formula	space group	case	theory	remark	result
Ruddlesden-Popper Sr3Ti2O7	-	(001) film at -1% biaxial strain, space group I4/mmm, the ideal Ruddlesden-Popper cell's axes a ≤ b	DFT (PBEsol)	the same calculation in r2SCAN+rVV10 missed its lab check; r2SCAN+rVV10 missed a lab check of how strain shifts anatase's soft mode	soft-mode frequency ω_s in the a direction 100 cm⁻¹; frequency of the soft mode polarized along b 100 cm⁻¹; ratio of the soft-mode dielectric strength to the ionic permittivity along a 0.11; fractional soft-mode contribution to ε_ion along b 0.11
non-crystalline In–Ga–Zn oxide with [In]:[Ga]:[Zn] = 2:3:1	-	In atom (bonded to 5 O at 2.05 to 2.26 Å), defect-free, quenched sample 6	r²SCAN with semicore states	such values missed their lab check, which had only other elements; a learned potential made the glass; the sign means little, as η is near 1	C_Q (e²qQ/h) of ¹¹⁵In 179 MHz
Ru_2 on hydroxylated m-HfO2(-111) (2.3 terminal and 2.3 bridging OH groups per nm²)	-	unreacted with the surface	HSE06+D3(BJ)//r²SCAN+rVV10	the same calculation in r2SCAN+rVV10 missed its lab check; rests on an intact structure that is metastable against reacting with the surface	energy difference between heaped or upright and flat-lying structures (former minus latter) 0.53 eV
amorphous-phase Hf2Si2O5N2	-	reaction Si-O + NH3 → Si-NH2 + H-O of one molecule with one Si-O bond, mean over 3 typical bonds	r²SCAN on r²SCAN+rVV10 geometries	barely checked against measurements; a learned potential made the glass; probably about 0.2 eV too low, to judge by coupled cluster on molecules; the search is unsure in glasses with a metal; a higher saddle may lie on the way; at some sites a higher saddle may lie on the way; at some sites it includes a lasting rearrangement of the glass	reaction barrier measured from the free molecule and the empty glass 3.13 eV
the gas-phase protolysis SiH2IOH + H2O → SiH2(OH)2 + HI	-	-	ωB97X-D3(BJ)	-	d(Si–O) of the new bond in the first product 1.65 Å; Si–O Mayer bond order in the first product (new bond) 1.20; partial atomic charge (Hirshfeld) on Si in product 1 0.46 e; length of the new hydrogen–iodine bond in the second reaction product 1.61 Å; Mayer's bond order for the new hydrogen-iodine bond in the second-listed product 0.99
NH2/H-terminated Si(100)-(2×1) (one of each per dimer, all NH2 on the same side of the dimer row)	-	band of the symmetric C-H stretch of CH3 bonded to N (3 modes per cell) at the reacting site after the step N-H* + Hf(NEtMe)4 → N-Hf(NEtMe)3* + HNEtMe, 1.2 nm² cell	DFT (PBEsol)	not checked against measurements; the product may have lower forms; rough, from few k-points	integrated IR absorption intensity per cell, summed over both in-plane polarisations 310 km/mol
H2 adsorbed on Mo(321) with a precoverage of 1.8 C6H6 nm⁻²	-	1.67 nm² cell	rev-vdW-DF2	it may split as it lands	minimum adsorbate–surface H–Mo distance 1.89 Å; intra-adsorbate H–H bond length 0.89 Å
low-quartz SiO2 (0001) surface covered with geminal silanols at 9.7 OH groups per nm²	-	etch step (*O)SiF3 + PF3(g) → *OPF2 + SiF4(g) (PF3 breaking the last Si-O back bond; once the site has reacted with 1 HF), 1.44 nm² cell	transition-state theory on r²SCAN+rVV10	this method missed its lab check on barriers	log base 10 of the number of barrier crossings per second per open site from the gas at 25 °C and 1 Torr -35.7; log base 10 of the number of barrier crossings per second per open site from the gas at 250 °C and 1 Torr -20.7; log base 10 of the number of barrier crossings per second per open site from the gas at 600 °C and 1 Torr -12.5; log₁₀ of the surface reaction rate constant k (s⁻¹) from the adsorbed state at 25 °C -28.2; log₁₀ of the surface reaction rate constant k (s⁻¹) from the adsorbed state at 250 °C -11.9
In-Zn-O in the amorphous phase (In:Zn at. ratio 2:1)	-	O atom (bonded to 3 In; to 3 In and 1 Zn without the defect; 1.89 Å from the defect) at an O vacancy (charge +2; the missing O was bonded to 4 In; nearest metals In at 2.4 Å, In at 2.5 Å, In at 2.5 Å, In at 2.7 Å and Zn at 3.5 Å)	r2SCAN meta-GGA	such values missed their lab check; a learned potential made the glass; the sign means little, as η is near 1	C_Q(¹⁷O) -4.87 MHz; quadrupole asymmetry parameter η 0.96
the reaction H2* + Cl* → HCl* + H* on Al-terminated Al3Ti(110) precovered with 11.4 Cl per nm²	-	1.4 nm² cell	rev-vdW-DF2	this method missed its lab check on clean surfaces' barriers; the surface itself rearranges; the layer rearranges into a lower form than its reference; an adsorbed state may be short-lived; the layer has a lower arrangement that the search missed; the barrier may be far too high, as the path may not begin at the reactant's lowest pose; the layer rearranges into a higher form than its reference, and a lower one may exist; may include a further rebuilding of the surface; a lower path, on which other bonds change too, may exist; a lower path may have been missed	activation energy of the reverse reaction from the separately adsorbed products 2.33 eV
monoclinic ZrO2	P21/c	Hf on Zr's site next to Nb on Zr's site, charge -1, spin 1, about C1 symmetry, nucleus: O with 3 Zr at 2.15 to 2.23 Å and 1 Nb at 2.28 Å, 2.28 Å from the atom with the most spin	r²SCAN on HSE06 geometries	-	¹⁷O quadrupolar coupling constant C_Q 0.42 MHz; ∫(ρ↑ − ρ↓) dV over the atom's Voronoi cell 0.046 electrons
one additional Cl atom incorporated in an amorphous Ta50Si20N30 matrix	-	in one cell, at the highest saddle of the easiest endless path, with nearby atoms Si 2.26, Ta 2.39, Ta 2.45, Si 2.46, Ta 2.47, Ta 2.65 Å away, without zero-point energy	r2SCAN meta-GGA	not checked against measurements; a lower path may have been missed; for H in metallic glasses such barriers are mostly above the measured ones; a learned potential made the glass	E_a,perm (per atom, vs. Cl2 gas) 4.76 eV
O vacancy in the interfacial region between Al2O3 and the As-terminated In0.5Ga0.5As(001) substrate	-	4.6 Å into the amorphous Al2O3 from interface 2, the lower As-terminated (001) face of In0.5Ga0.5As against Al2O3, at a site bonded to 3 Al, Fermi level at the VBM of In0.5Ga0.5As, against O2 molecules	HSE06 hybrid DFT	one site in one model; not checked against measurements	formation energy of the 0 charge state 6.31 eV
an adlayer of MeCp on Rh(100)	-	1.16 nm² cell	rev-vdW-DF2	-	work function Φ at 3.4 nm⁻² 3.64 eV; average Bader charge per adsorbate at a coverage of 3.4 nm⁻² -0.34 e
near-interface C_O in an a-Al2O3/a-InGaZnO4 stack	-	0.1 Å into the amorphous InGaZnO4 from interface 2	TASK	one site in one model; one charge is only metastable; the glass itself may hold the carrier; the same calculation in HSE06 missed its lab check	0/-1 trap level above the valence band edge of amorphous InGaZnO4 2.76 eV; 0/-2 trap level above the valence band edge of amorphous InGaZnO4 2.64 eV; -1/-2 trap level above the valence band edge of amorphous InGaZnO4 2.53 eV
hydroxylated α-Al2O3 (0001) facet with bridge-bonded OH at a surface concentration of 15.3/nm²	-	Co atom (in C2CoO2; bonded to 2 C, and to 2 O of the surface) of the adsorbed product of the step O-H* + CoCp(CO)2 → O-Co(CO)2* + CpH, coverage 0.73 per nm²	r²SCAN ΔSCF on r²SCAN+rVV10 geometries	not checked against measurements; the product may have lower forms; less sure for a transition metal in a compound	initial-state part of the Co 2p3/2 shift (relative to Co bonded to 7 C in gaseous CoCp(CO)2) -0.81 eV
rearranged form of bare β-Ga2O3(010)	-	recoil ejection of O from the surface, kick along the outward normal to the O atom, which has 3 O-Ga bonds to the surface and lies 1.53 Å below the highest atom, 1.37 nm² cell at 0 K	r²SCAN molecular dynamics	not checked against measurements; it probably has to squeeze past another atom	E_th for recoil ejection 8.43 eV; ratio of the recoil energy threshold to the removal energy with atoms held fixed 1.18
single Si adatom on the Pt(100) surface	-	-	r²SCAN+rVV10	-	minimum adatom–Pt distance in the ground-state adsorption geometry 2.30 Å; z_ad − z_top(clean) at the lowest-energy site 1.08 Å; Bader charge q in the most favorable site 1.63 e; adatom local spin magnetic moment, magnitude, by Hirshfeld analysis at the energetically most favorable site 0.00 μ_B
thermal ALD of NiAl on Al-terminated NiAl(100) from Ni(EtCp)2, then AlCl3, then H2	-	doses: 10 Pa for 2 s then 100 Pa for 10 s then 100 Pa for 10 s, with 5 s purges	a mean-field microkinetic model on optB88-vdW//rev-vdW-DF2 (worse than guessing on published processes)	this model missed its lab check; the model has no sink for the precursor's carbon, so any that stays limits growth; no growth of NiAl; that may be false, as this functional puts deposition too far uphill	net Al growth per cycle at 100 °C 0.00 atoms/nm²; net Ni growth per cycle at 100 °C 0.00 atoms/nm²; net Al growth per cycle at 200 °C 0.00 atoms/nm²; net Ni growth per cycle at 200 °C 0.00 atoms/nm²
amorphous In-Ga-Zn oxide (In:Ga:Zn = 1:4:1)	-	O atom (bonded to 1 In, 1 Ga and 2 Zn; 3.86 Å from the defect) at interstitial H (charge -1; as a hydroxyl; nearest metals Zn at 2.4 Å, Ga at 2.5 Å, In at 2.6 Å, Zn at 2.7 Å and Zn at 2.7 Å)	LAK on r²SCAN geometries	such values missed their lab check; a learned potential made the glass; it may ionize in a larger cell; metals trap two of the electrons, and in HSE06 such forms are almost never as stable as charge +1; the sign means little, as η is near 1	C_Q(¹⁷O) -1.42 MHz
Ruddlesden–Popper (RP) compound Sr5Hf4O13	-	stress-free, space group Cmc21, the ideal Ruddlesden-Popper cell's axes a ≤ b	r²SCAN+rVV10	-	unit-cell dimension a 4.079 Å; unit-cell edge length b 4.079 Å; unit-cell edge length c 37.119 Å; formula-unit volume 308.76 Å³
cubic diamond (C)	-	substitutional Pd atom, charge -1, spin 3/2, about Td symmetry, nucleus: C with 4 C at 1.52 to 1.55 Å, 3.93 Å from the atom with the most spin, mean of 12 alike	PBEsol on HSE06 geometries	-	isotropic HFCC for ¹³C 13.2 MHz; ¹³C anisotropic hyperfine parameter b (A∥ = a + 2b) 1.17 MHz; ∫(ρ↑ − ρ↓) dV over the atom's Voronoi cell 0.030 electrons
AlN (space group P63mc) doped with 1.3×10²¹ cm⁻³ Pb (2.78% of the Al sublattice)	-	periodic array of neutral dopants, at the undoped r2SCAN lattice, no spin-orbit coupling	TASK on r²SCAN geometries	not checked against measurements; the conduction band edge is ill-defined	ΔE on doping of the lowest split CBM level (minority spin) -2.386 eV; minority-spin spectral weight of the lowest CBM sublevel 18 %; shift due to doping of the second-lowest minority-spin level arising from the splitting of the conduction band minimum (CBM) 0.208 eV; spectral weight of the second-lowest-energy component of the split conduction band minimum in the minority-spin channel 80 %
amorphous InGaZnO4 of low density (4.75 g/cm³)	-	O atom (neighbours Ga at 1.85 Å (which has 4 O), Ga at 1.86 Å (4 O), Ga at 1.97 Å (4 O)), defect-free, quenched sample 8, 1 eV broadening, energy scale calibrated to ZnO's measured peak	r²SCAN with half a core hole	such values missed their lab check; a learned potential made the glass	onset energy of the oxygen K-edge NEXAFS spectrum at the 0.25 Mb level 533.03 eV; centre of gravity of the oxygen K-edge X-ray absorption spectrum over 528–548 eV 539.20 eV; location of the 1st of 2 maxima in the O K-edge absorption cross-section 535.4 eV; O K-edge XAS peak position (peak 2 of 2) 540.5 eV